Computed values

At the r2SCAN level, Na2CdSn (space group #194) (DFT-r2SCAN optimised crystal structure) (remark: its Fermi surface is small, so slight doping could change this greatly) shows a (ρ₀λ)_a, constant mean free path of 190 ×10⁻¹⁶ Ω m², a c-axis ρ₀λ figure of merit in the constant-mean-free-path approximation of 811 ×10⁻¹⁶ Ω m² and a ρλ (constant λ, from direction-averaged σ) of 255 ×10⁻¹⁶ Ω m². At the ωB97M-V//r2SCAN+rVV10 level, the reaction O-H* + TaCl5 → O-TaCl4* + HCl at a full inhibitor layer of (dimethylamino)trimethylsilane (bound by SiMe3(NMe2) + H* → SiC3H9* + C2H7N; 2.8 per nm²), less one molecule per cell, on OH-terminated amorphous SiO2 (4.1 OH nm⁻²) (1.45 nm² surface unit cell) (remark: not checked against measurements; one patch of a glass that a learned potential made; the slab has a lower form) shows an ETS relative to the separated reactants of -0.03 eV, an activation barrier relative to the adsorbed state of 0.94 eV, a transition-state energy difference between the inhibited and uninhibited surfaces (inhibited − uninhibited, each at its best site) of 0.47 eV, a reaction energy with the products still adsorbed, referenced to the separated reactants of -0.58 eV and a ΔEr for non-interacting reactants going to non-interacting products of -0.21 eV. At the r2SCAN+rVV10 level, thiophene adsorbed on Co(0001), with a full layer of H in fcc hollows (coverage 1.19 per nm², intact) (remark: at best metastable, as a reacted form is lower in r2SCAN+rVV10) shows a surface deformation energy of 0.00 eV, a ΔE_def of the adsorbate of 0.00 eV, an interaction energy of the deformed adsorbate and surface of -0.49 eV and a non-local van der Waals contribution to the adsorption energy of -0.35 eV. According to PBEsol ΔSCF on r2SCAN+rVV10 geometries, an N atom (bonded to 2 C and Sn, and to Ru of the surface; one of 2 alike) of intact adsorbed Sn(NMe2)4 on bare RuAl(110) (coverage 1.00 per nm²) (remark: not checked against measurements; partly dissociated, with a bond stretched by over 18%; at best metastable, as a reacted form is lower) has a N 1s binding energy shift with respect to N bound to 2 C and one Sn in gas-phase TDMASn after adding the work function of the adsorbate-free surface of -0.72 eV. At the r2SCAN level, an O atom (bonded to 1 In and 3 Zn; 3.00 Å from the defect) at an O vacancy holding two H (charge 0; as two H on metals; the missing O was bonded to 1 Ga and 2 Zn; nearest metals Zn at 1.8 Å, Zn at 1.9 Å, Ga at 2.4 Å, Zn at 3.3 Å and Ga at 3.3 Å) in amorphous In-Ga-Zn oxide (In:Ga:Zn = 1:1:4) (remark: not checked against measurements; a learned potential made the glass; with the core hole its sign may differ) shows an initial-state O 1s core-level binding energy shift relative to the O average in the defect-free film of 0.49 eV and a defect-induced initial-state shift in the O 1s binding energy of the same atom of 0.09 eV. At the DLPNO-CCSD(T)/CBS//B3LYP-D4 plus ωB97M-V/SMD solvation level, the aqueous cleavage of the Si-Si bond of SiH3-SiH3 (a cluster model of silicon) by F⁻ with NH4⁺ (with 3 extra water molecules treated explicitly, 1 mol L⁻¹ preassembled etchant, via an associative pathway) (remark: this method missed its lab check; rough, as its top isn't a saddle) shows a Gibbs energy of activation at 25 °C taken as the largest increase from the reactants or any preceding minimum of 100.3 kJ mol⁻¹ and a log10(k_Eyring/s⁻¹) per bond at 25 °C with 1 mol/L pre-associated etchant of -4.8. According to HSE06, the fluorine-on-oxygen substitutional defect in InGaZnO4 (amorphous, low density, 4.75 g/cm³) (site: O, original neighbors: Ga 1.84 Å, Ga 2.02 Å, In 2.25 Å, Zn 2.35 Å, Fermi level: CBM, reference states: ½F2 and ½O2) (remark: a learned potential made the glass; not checked against measurements; one site in one model; includes a lasting rearrangement of the glass) has a formation energy of the defect in the -1 charge state of 0.27 eV. At the LAK on r2SCAN geometries level, a Zn atom (bonded to 5 O; 2.32 Å from the defect) at interstitial H (charge +1; as a hydroxyl; nearest metals Zn at 2.3 Å, Zn at 2.4 Å, Ga at 2.5 Å, Zn at 2.5 Å and Zn at 2.6 Å) in amorphous Ga-Zn oxide (Ga:Zn = 1:2) (remark: such values missed their lab check; a learned potential made the glass) shows a ⁶⁷Zn quadrupole coupling constant (C_Q) of -15.2 MHz. According to transition-state theory on rev-vdW-DF2//r2SCAN+rVV10, Mo(CO)6 adsorbed on a full inhibitor layer of 1,2,4-triazole (bound by triazole → C2H3N3*; 2.7 per nm²) on bare (110) face of tungsten (surface cell area 1.48 nm², p = 10 Pa) (remark: not checked against measurements; with estimated vibrations) has a log10(equilibrium coverage) of the molecularly adsorbed species at 250 °C, as a fraction of sites and with reactions neglected of -8.8. At the r2SCAN+rVV10 level, a rutile (101) TiO2/GeO2 SL (1 cation layers alternating with 1, no applied stress, P21/c space group) (remark: not checked against measurements) shows an O-projected weight of the valence band edge of 0.99, a Ti-projected weight of the conduction band edge of 0.83, a Ge-projected weight of the conduction band edge of 0.09 and an O-projected weight of the conduction band edge of 0.08. According to ωB97X-D3(BJ), gaseous SiF2(OH)2 (name: difluorodihydroxysilane) has a Hirshfeld partial charge on silicon of 0.62 e, a Hirshfeld charge per F atom of -0.19 e and a Hirshfeld partial charge of each hydroxide ligand of -0.12 e. According to harmonic transition-state theory on r2SCAN+rVV10//rev-vdW-DF2, the reaction Al(C2H5)(Cp)* → Al(C2H5)* + (Cp)* on Al-terminated θ-CuAl2(001) (remark: the same calculation in rev-vdW-DF2 missed its lab check on barriers; a bond is so stretched that an adsorbate may be little more than its pieces; the saddle has no imaginary mode on a rigid slab) has a log10 of the rate constant of the forward reaction in s⁻¹ at 200 °C of 11.9, a log10 of the rate constant of the forward reaction in s⁻¹ at 300 °C of 12.0 and a log10 of the rate constant of the forward reaction in s⁻¹ at 400 °C of 12.1.